Simulation summary

1. gaseous Ru(CO)3(CNMe), name: tricarbonyl(methyl isocyanide)ruthenium: B2GP-PLYP-D3(BJ)//ωB97X-D3(BJ) (remark: not checked against measurements) first adiabatic ionization energy 7.00 eV, vertical electron affinity EA_v 0.77 eV, adiabatic electron affinity 1.35 eV, vertical detachment energy of the anion 2.10 eV
2. gas-phase dissociation SiF2(NMe2)⁺ → SiF2 + NMe2⁺: ωB97M-V//ωB97X-D3(BJ) (remark: not checked against measurements; a ground state's spin is unsure; the ion is taken intact, though it has a lower isomer) energy change on dissociation at 0 K 3.67 eV
3. single ruthenium adatom on the (110) surface of tantalum whose outermost layer is 25 at.% ruthenium: r2SCAN+rVV10 (remark: the added element's arrangement is assumed) d_min(adatom–Ta) at the lowest-energy adsorption site 2.41 Å, elevation above the unadsorbed surface's outermost atom at the energetically lowest site 1.69 Å, q_Bader at the most stable adsorption site -0.87 e, abs(μ_spin) on the adatom (Hirshfeld, lowest site) 0.00 μ_B
4. bare Ru(0001), reaction F* + SiF3* → SiF4 (ligand's removal by a reducing agent's fragment; following SiF4 → SiF3* + F*; the grafted Si is bonded to three Ru of the surface), 1.01 nm² cell: RPBE//r2SCAN+rVV10 (remark: not checked against measurements) forward activation energy 0.32 eV, backward barrier from the adsorbed products 0.05 eV
5. fcc rhodium (100) with a clean, smooth surface, single primitive cell in the surface plane, no lateral supercell: DFT-r2SCAN surface interlayer relaxation Δd_12/d_0 (negative for contraction) -4.2 %
6. Ca dopant on the Ga sublattice at the (10-10)-plane 180° domain wall in wurtzite GaN, zigzag-type IDB*, defect charge state -1, defect coverage of one per 99 Å² of wall: HSE06 on r2SCAN+rVV10 geometries (remark: not checked against measurements; uncorrected for its images' field, which can attract the wall) defect–wall interaction energy, with attraction counted as positive 0.188 eV, magnitude of the energy change of the defect from one domain to the other 0.000 eV
7. gaseous Se(vinyl), name: vinylselenium: B2GP-PLYP-D3(BJ)//ωB97X-D3(BJ) (remark: not checked against measurements; a ground state's spin is unsure) AIE (cation rearranges) 8.45 eV
8. monoclinic HfO2, Ti–H defect pair (Ti_{Hf}–H_{i}), charge state +1, C1 symmetry: HSE06 at r2SCAN's lattice length of the defect's H-O bond 0.970 Å, H···A distance (A = nearest acceptor faced by the defect H, here O) 2.094 Å
9. Cr(CO)6 on fluorinated alpha-Al2O3(0001) with 15.3 bridge-bonded F per nm², not dissociated, surface concentration 0.73E14 cm-2: RPBE-D3//r2SCAN+rVV10 (remark: not checked against measurements) binding energy to the surface (negative if bound) -0.37 eV
10. F atom loss from gaseous PF2 to form PF: r2SCAN-D4//ωB97X-D3(BJ) (remark: not checked against measurements) bond dissociation energy (BDE) at 0 K 5.11 eV
11. H_i defect in amorphous In-Ga-Zn oxide, cation ratio In:Ga:Zn = 2:1:1, Δμ = 0 relative to ½H2, E_F = CBM, sample 4 with 171 atoms: DFT-r2SCAN (remark: a learned potential made the glass; the activation energy is too high, to judge by measurements) E_f + E_m (lowest formation energy, long-range migration barrier), q = +1 -0.24 eV
12. Ge interstitial in a-Ta36Si14N50, largest interstitial voids as initial sites, relaxed, arithmetic mean over sites: RPBE on r2SCAN geometries (remark: not checked against measurements; a learned potential made the glass; the glass settled further at some sites) E_sol (ref. bulk Ge) 1.34 eV
13. bare W(110), reaction Mo(PhEt)2 → C16H19Mo* + H* (by C-H scission; Mo(PhEt)2 = bis(ethylbenzene)molybdenum) at a full inhibitor layer of bis(dimethylamino)dimethylsilane (bound by SiMe2(NMe2)2 → SiC4H12N* + C2H6N*; 1.3 per nm²), less one molecule per cell,, 1.48 nm² cell, gas at 10 Pa: transition-state theory on r2SCAN+rVV10 (remark: not checked against measurements; a structure isn't fully relaxed; crowded by its periodic images; with estimated vibrations) log10 of the net rate per site in s⁻¹ at 150 °C, ignoring competing reactions 4.2, log10 of the net rate per site in s⁻¹ at 250 °C, ignoring competing reactions 4.1, log10 of the net rate per site in s⁻¹ at 350 °C, ignoring competing reactions 4.1
14. Si-terminated C11b WSi2(101) with a flat, clean surface, cut with its top layer 0.99 Å above the next (W) layer, primitive surface cell: DFT-r2SCAN (remark: not checked against measurements) interband reflection probability of electrons 0.04
15. V_O in amorphous In-Ga-Zn-O (In:Ga:Zn = 10:1:1 at. ratio), Δμ = 0 relative to ½O2, E_F = CBM, sample 6 with 177 atoms: DFT-r2SCAN (remark: a learned potential made the glass; not checked against measurements; corrected for the glass's own relaxation; the neutral vacancy may ionise in a larger cell) minimum formation energy among the sites for charge 0 2.34 eV
16. diamond cubic Si [Fd-3m], S–Cl defect pair (S_{Si}–Cl_{i}), charge 0, spin 1/2, about Cs symmetry, nucleus: Si with 4 Si at 2.35 to 2.36 Å, 5.57 Å from the atom with the most spin: PBEsol on HSE06 geometries (remark: the isotropic part lacks core polarization) isotropic ²⁹Si hyperfine parameter A_iso -36.6 MHz, b(²⁹Si) (A∥ = a + 2b) -1.40 MHz
17. gas-phase oxidative addition of NH3 to Ru(CH2CHCHCH2)(CO)2 to form RuH(CH2CHCHCH2)(NH2)(CO)2: r2SCAN-D4//ωB97X-D3(BJ) (remark: the same calculation in ωB97M-V missed its lab check on transition metals' reaction enthalpies; a species has a lower, rearranged form) ΔH_r(T = 298 K) 24.5 kJ mol⁻¹
18. L12 Al3Sc Σ5 (210)[001] STGB containing Cl substituted for Al, solute coverage 0.89 atoms/nm²: DFT-PBEsol (remark: not checked against measurements) ΔE_seg, most stable site, referenced to the like site in bulk Al3Sc (negative for binding) -1.29 eV
19. gas-phase reaction [Ga(OMe)3]2 → 2 Ga(OMe)3: ωB97M(2)//PBE0-D3(BJ) (remark: not checked against measurements) ΔH_298K of dissociation 204.0 kJ mol⁻¹
20. non-crystalline InGaZnO4 formed by cooling at 3 kelvin per picosecond, O atom (bonded to 1 In and 2 Ga; 3.46 Å from the defect) at interstitial H (charge -1; as a hydroxyl; nearest metals Ga at 2.4 Å, In at 2.5 Å, In at 2.8 Å, In at 3.2 Å and Zn at 3.3 Å): DFT-r2SCAN (remark: not checked against measurements; a learned potential made the glass; it may ionize in a larger cell; metals trap two of the electrons, and in HSE06 such forms are almost never as stable as charge +1; includes a lasting rearrangement of the glass; without the cell's charged background, about 0.2 eV higher per unit of positive charge; with the core hole its sign may differ) ΔE_B(O 1s, initial state) with respect to the pristine-film O average -0.12 eV, O 1s binding energy shift in the initial-state approximation, relative to the same atom without the defect 0.08 eV
21. polar orthorhombic HfO2 with Ce substituting for 6.25% of the cations, (111) film, +2% biaxial strain, Hf30Ce2O64 SQS cell, homogeneous polarization switching with polar and spacer layers interchanged: DFT-r2SCAN (remark: not checked against measurements; another path to the same state is lower) polarization switching barrier 35.3 meV per formula unit
22. reaction Ni(CH2CHCH2)(Cp)* + H* → Ni(CH2CHCH2)* + CpH* on Ni-terminated δ-Ni2Si(100) (axes b < a < c): rev-vdW-DF2 d(Ni–C) at the transition state for the bond being cleaved 2.05 Å, forming C-H bond distance at the TS 1.47 Å, imaginary frequency of the transition state (magnitude, rigid slab) 697 cm-1, q_Bader(ads) at the TS -0.59 e, zero-point energy correction to the forward activation energy -0.02 eV
23. rutile SnO2 [P4_2/mnm], Mg interstitial: DFT-r2SCAN QTAIM charge of the Mg atom with the defect in the +2 charge state 1.73 e
24. non-crystalline In–Ga–Zn oxide with [In]:[Ga]:[Zn] = 1:1:2, O atom (bonded to 1 In and 3 Zn; 3.57 Å from the defect) at an O vacancy (charge 0; the missing O was bonded to 1 In, 1 Ga and 2 Zn; nearest metals Ga at 1.7 Å, Zn at 1.7 Å, In at 1.8 Å, Zn at 2.3 Å and In at 3.4 Å): LAK on r2SCAN geometries (remark: such values missed their lab check; a learned potential made the glass) C_Q (e²qQ/h) of ¹⁷O 1.53 MHz
25. SiCl4 adsorbed on bare Pd(111), coverage 0.95 per nm², intact: r2SCAN+rVV10 (remark: this method missed its lab check; at best metastable, as a reacted form is lower in r2SCAN+rVV10) binding energy to the surface (negative if bound) -0.91 eV
26. the reaction SiH3F* → SiH2F* + H* on Mo(110): rev-vdW-DF2 (remark: not checked against measurements) ΔE_r (each adsorbed species calculated separately) -0.36 eV
27. gas-phase dissociative electron attachment e⁻ + Mo(NtBu)(NH2)2 → Mo(NH2)2 + NtBu⁻: ωB97M-V//ωB97X-D3(BJ) (remark: not checked against measurements; a ground state's spin is unsure) thermochemical onset at 0 K 4.17 eV
28. the gas-phase reaction PdCl2 → PdCl + Cl: ωB97M(2)//PBE0-D3(BJ) (remark: not checked against measurements; spin-orbit coupling is treated only roughly) ΔH_diss(298 K) of the bond 208.1 kJ mol⁻¹
29. Si0.5Ge0.5(100), with OH on each dimer's Si and H on its Ge, on alternate sides of the row, etch step (*Ge)2(*GeH)Si(OH) + HF(g) + H2O(g) → (*Ge)2(*GeH)SiF + H2O(g) + H2O(g) (HF replacing OH, with H2O as the proton's relay), at the Si that starts bonded to O at 1.66, Ge at 2.39, Ge at 2.39 and Ge at 2.46 Å, whose 1.66 Å bond breaks, 1.22 nm² cell: rev-vdW-DF2//r2SCAN+rVV10 (remark: not checked against measurements; one random arrangement of the alloy) co-adsorption energy of the two reactant molecules (negative if bound) -1.22 eV, reaction energy from separated reactants to separated products -0.36 eV, reaction energy from separated reactants to adsorbed products -1.12 eV, energy cost of releasing both volatile products from the surface into the gas phase 0.76 eV
30. clean (111) surface of iridium, C atom (in C2H6N; bonded to 3 H and N; one of 2 alike) of the adsorbed product of the step Hf(NMe2)4 → Hf(NMe2)3* + NMe2*, 0.98 nm⁻² coverage: r2SCAN+rVV10 (remark: the product may have lower forms) length of the C–H bond 1.10 Å, length of the C–N bond 1.47 Å, z − z(top heavy atom of the adsorbate-free surface) 2.7 Å
31. bilayer of WSSe (Se-W-S from the bottom) on MoSe2 in AbA AbA stacking, stacking written from the bottom layer up, anion sites capitalized, lattice mismatch fully accommodated by strain: optB86b-vdW (remark: not checked against measurements) potential step ΔV (upper minus lower vacuum) -693.9 mV
32. [PtCl2(OH)4]²⁻ + H⁺ + Cl⁻ ⇌ [PtCl3(OH)3]²⁻ + H2O in water: r2SCAN-D4/SMD//B3LYP-D4 with no outer waters and a literature proton hydration energy (remark: not checked against measurements, and ωB97M-V/SMD's mean absolute error on binding constants is 8.1 log units) decadic logarithm of K_eq at 25 °C 14.4